DFT results

formula	symmetry	system	functional	remark	result
diamond-cubic germanium	-	Ru at a substitutional site (RuGe), neutral charge state	HSE06 (partly with r2SCAN force constants) + T-matrix and Boltzmann transport	the same calculation in r2SCAN missed its lab check; from a small supercell, whose images affect the defect strongly	defect concentration n$_d$ that lowers κ$_L$ by 10% at 300 K 2.7e+19 cm^-3; defect concentration n$_d$ that lowers κ$_L$ by 50% at 300 K 6.5e+20 cm^-3
carbon	Fd$\bar{3}$m, cubic	Zn interstitial (Zn$_\text{i}$), defect charge -1, spin moment 1 μ$_B$, phonon-electron scattering not included	PBEsol (partly with r2SCAN force constants) + T-matrix and Boltzmann transport	the same calculation in r2SCAN missed its lab check on dopants that give free carriers; leaves out scattering by the defect's spin or reorientation; from a small supercell, whose images affect the defect strongly	defect concentration n$_d$ that lowers κ$_L$ by 10% at 300 K 1e+18 cm^-3; defect concentration n$_d$ that lowers κ$_L$ by 50% at 300 K 1.5e+19 cm^-3
wurtzite gallium mononitride	-	H interstitial (H$_\text{i}$), q = -1, w/o free-carrier scattering, directional avg.	HSE06 (partly with r2SCAN force constants) + T-matrix and Boltzmann transport	the same calculation in r2SCAN missed its lab check on dopants that give free carriers; the defect's scattering is probably a little low	defect concentration n$_d$ that lowers κ$_L$ by 10% at 300 K 1.7e+19 cm^-3; defect concentration n$_d$ that lowers κ$_L$ by 50% at 300 K 2.5e+20 cm^-3
zinc-blende GaP	F-43m	Sb on P's site, neutral	PBEsol (partly with r2SCAN force constants) + T-matrix and Boltzmann transport	the same calculation in r2SCAN missed its lab check	defect concentration n$_d$ that lowers κ$_L$ by 10% at 300 K 1.7e+18 cm^-3; defect concentration n$_d$ that lowers κ$_L$ by 50% at 300 K 4.7e+19 cm^-3
α-aluminum(III) oxide	-	Br substituting for O (BrO), q = +1, w/o free-carrier scattering, directional avg.	r2SCAN + T-matrix and Boltzmann transport	this method missed its lab check on dopants that give free carriers; the defect's scattering is probably a little low	defect concentration n$_d$ that lowers κ$_L$ by 10% at 300 K 2.4e+19 cm^-3; defect concentration n$_d$ that lowers κ$_L$ by 50% at 300 K 3.9e+20 cm^-3
c-boron nitride	-	O substituting for N (ON), q = +1, no scattering by free electrons or holes	PBEsol (partly with r2SCAN force constants) + T-matrix and Boltzmann transport	the same calculation in r2SCAN missed its lab check on dopants that give free carriers; the defect's scattering is probably a little low	defect concentration n$_d$ that lowers κ$_L$ by 10% at 300 K 4.3e+19 cm^-3; defect concentration n$_d$ that lowers κ$_L$ by 50% at 300 K 8.9e+20 cm^-3
3C-carborundum	F$\bar{4}$3m, cubic	H substituting for C (HC), net charge +1, off-centre H in the optimised geometry, akin to an interstitial with an adjacent vacancy, scattering by mobile carriers omitted	r2SCAN + T-matrix and Boltzmann transport	this method missed its lab check on dopants that give free carriers; the defect's scattering is probably a little low; may not be converged in the phonon mesh	defect concentration n$_d$ that lowers κ$_L$ by 10% at 300 K 2.5e+18 cm^-3; defect concentration n$_d$ that lowers κ$_L$ by 50% at 300 K 4.3e+19 cm^-3
c-diindium trioxide	-	Li substituting for In (LiIn), In position of site symmetry C2, defect charge -2, electron-phonon scattering not included	HSE06 (partly with r2SCAN force constants) + T-matrix and Boltzmann transport	the same calculation in r2SCAN missed its lab check on dopants that give free carriers; the defect's scattering is probably a little low; the change in the bonds probably reaches beyond the atoms calculated; rough, as an atom is too loosely held to be harmonic	defect concentration n$_d$ that lowers κ$_L$ by 10% at 300 K 3.6e+19 cm^-3; defect concentration n$_d$ that lowers κ$_L$ by 50% at 300 K 6e+20 cm^-3
wurtzite zinc monoxide	-	Sc substituting for Zn (ScZn), q = +1, w/o free-carrier scattering, directional avg.	HSE06 (partly with r2SCAN force constants) + T-matrix and Boltzmann transport	the same calculation in r2SCAN missed its lab check on dopants that give free carriers; the defect's scattering is probably a little low	defect concentration n$_d$ that lowers κ$_L$ by 10% at 300 K 7.5e+19 cm^-3
zinc blende boron monophosphide	F$\bar{4}$3m, cubic	Ta substituting for B (TaB), defect charge +2, Ta in a relaxed off-site position, scattering by free carriers excluded	PBEsol (partly with r2SCAN force constants) + T-matrix and Boltzmann transport	the same calculation in r2SCAN missed its lab check on dopants that give free carriers; from a small supercell, whose images affect the defect strongly	defect concentration n$_d$ that lowers κ$_L$ by 10% at 300 K 6.8e+17 cm^-3; defect concentration n$_d$ that lowers κ$_L$ by 50% at 300 K 1.4e+19 cm^-3
diamond cubic elemental silicon	Fd$\bar{3}$m, cubic	C interstitial (C$_\text{i}$), defect charge +1, spin moment 1 μ$_B$, phonon-electron scattering not included	HSE06 (partly with r2SCAN force constants) + T-matrix and Boltzmann transport	the same calculation in r2SCAN missed its lab check on dopants that give free carriers; leaves out scattering by the defect's spin or reorientation; from a small supercell, whose images affect the defect strongly	defect concentration n$_d$ that lowers κ$_L$ by 10% at 300 K 4.3e+18 cm^-3; defect concentration n$_d$ that lowers κ$_L$ by 50% at 300 K 8e+19 cm^-3
zinc blende GeSi	F$\bar{4}$3m, cubic	Sb substituting for Ge (SbGe), modeled as ordered, charge state q = +1, no phonon scattering by electrons or holes	r2SCAN + T-matrix and Boltzmann transport	this method missed its lab check on dopants that give free carriers; the real, disordered material conducts heat much less well	defect concentration n$_d$ that lowers κ$_L$ by 10% at 300 K 1.1e+19 cm^-3; defect concentration n$_d$ that lowers κ$_L$ by 50% at 300 K 1.6e+20 cm^-3
wurtzite aluminium nitride	-	Ru substituting for Al (RuAl), q = +1, w/o free-carrier scattering, directional avg.	HSE06 (partly with r2SCAN force constants) + T-matrix and Boltzmann transport	the same calculation in r2SCAN missed its lab check on dopants that give free carriers; the defect's scattering is probably a little low; from a small supercell, whose images affect the defect strongly	defect concentration n$_d$ that lowers κ$_L$ by 10% at 300 K 2.6e+18 cm^-3; defect concentration n$_d$ that lowers κ$_L$ by 50% at 300 K 5.2e+19 cm^-3
monoclinic HfO2	P21/c	P on Hf's site, charge +1, P relaxed off the site, no free-carrier scattering, averaged over directions	PBEsol (partly with r2SCAN force constants) + T-matrix and Boltzmann transport	the same calculation in r2SCAN missed its lab check on dopants that give free carriers; the defect's scattering is probably a little low; the host's anharmonic force constants fit less well than usual	defect concentration n$_d$ that lowers κ$_L$ by 10% at 300 K 1.8e+19 cm^-3; defect concentration n$_d$ that lowers κ$_L$ by 50% at 300 K 2.6e+20 cm^-3
ZB indium monoarsenide	-	F substituting for As (FAs), neutral charge state, relaxed off-site F, interstitial-vacancy-like configuration	PBEsol (partly with r2SCAN force constants) + T-matrix and Boltzmann transport	the same calculation in r2SCAN missed its lab check; the host's gap nearly or wholly closes in this functional; rough, as an atom is too loosely held to be harmonic	defect concentration n$_d$ that lowers κ$_L$ by 10% at 300 K 2.5e+18 cm^-3; defect concentration n$_d$ that lowers κ$_L$ by 50% at 300 K 4.2e+19 cm^-3
rock salt magnesium monoxide	-	N substituting for O (NO), neutral charge state with 1 unpaired electron	r2SCAN + T-matrix and Boltzmann transport	this method missed its lab check; leaves out scattering by the defect's spin or reorientation; the change in the bonds probably reaches beyond the atoms calculated	defect concentration n$_d$ that lowers κ$_L$ by 10% at 300 K 4.5e+19 cm^-3; defect concentration n$_d$ that lowers κ$_L$ by 50% at 300 K 7.5e+20 cm^-3
cassiterite (tin(IV) oxide)	-	Li substituting for Sn (LiSn), q = -3, w/o free-carrier scattering, directional avg.	HSE06 (partly with r2SCAN force constants) + T-matrix and Boltzmann transport	the same calculation in r2SCAN missed its lab check on dopants that give free carriers; the defect's scattering is probably a little low	defect concentration n$_d$ that lowers κ$_L$ by 10% at 300 K 1.6e+19 cm^-3; defect concentration n$_d$ that lowers κ$_L$ by 50% at 300 K 2.1e+20 cm^-3
zinc blende gallium monoarsenide	-	Re substituting for Ga (ReGa), neutral charge state	r2SCAN + T-matrix and Boltzmann transport	this method missed its lab check	defect concentration n$_d$ that lowers κ$_L$ by 10% at 300 K 2.2e+19 cm^-3; defect concentration n$_d$ that lowers κ$_L$ by 50% at 300 K 2.9e+20 cm^-3
wurtzite BeO	P63mc	In on Be's site, charge +1, no free-carrier scattering, averaged over directions	HSE06 (partly with r2SCAN force constants) + T-matrix and Boltzmann transport	the same calculation in r2SCAN missed its lab check on dopants that give free carriers; the defect's scattering is probably a little low; from a small supercell, whose images affect the defect strongly	defect concentration n$_d$ that lowers κ$_L$ by 10% at 300 K 4.7e+18 cm^-3; defect concentration n$_d$ that lowers κ$_L$ by 50% at 300 K 6.5e+19 cm^-3
alpha-Ga2O3	R-3c	Ta on Ga's site, charge +2, no free-carrier scattering, averaged over directions	r2SCAN + T-matrix and Boltzmann transport	this method missed its lab check on dopants that give free carriers; the defect's scattering is probably a little low	defect concentration n$_d$ that lowers κ$_L$ by 10% at 300 K 3.9e+19 cm^-3; defect concentration n$_d$ that lowers κ$_L$ by 50% at 300 K 7.6e+20 cm^-3
IGZO	R3m, rhombohedral	Ta substituting for Zn (TaZn), ordered approximant, +3 charged defect, excl. free-carrier scattering, directional avg.	HSE06 (partly with r2SCAN force constants) + T-matrix and Boltzmann transport	the same calculation in r2SCAN missed its lab check on dopants that give free carriers; the defect's scattering is probably a little low; the real, disordered material conducts heat much less well	defect concentration n$_d$ that lowers κ$_L$ by 10% at 300 K 1.3e+19 cm^-3; defect concentration n$_d$ that lowers κ$_L$ by 50% at 300 K 2.8e+20 cm^-3
aluminium antimonide	F$\bar{4}$3m, cubic	vacant Sb lattice site, q = +3, no scattering by free electrons or holes	PBEsol (partly with r2SCAN force constants) + T-matrix and Boltzmann transport	the same calculation in r2SCAN missed its lab check on dopants that give free carriers; the defect's scattering is probably a little low; a lower structure may have been missed; this charge state may not be the stable one	defect concentration n$_d$ that lowers κ$_L$ by 10% at 300 K 1.9e+18 cm^-3; defect concentration n$_d$ that lowers κ$_L$ by 50% at 300 K 2.5e+19 cm^-3